- reaction Ru(cod)(CO)3(g) + 8 HCOOH(g) → Ru(s) + 19 CO(g) + 14 H2(g), cod: 1,5-cyclooctadiene: rev-vdW-DF2 (remark: this method missed its lab check, putting depositions too far uphill) electronic reaction energy 22.66 eV, reaction free energy with each gas at 1 bar (200 °C) 2.76 eV, reaction free energy with each gas at 1 bar (300 °C) -0.59 eV, reaction free energy with each gas at 1 bar (400 °C) -3.96 eV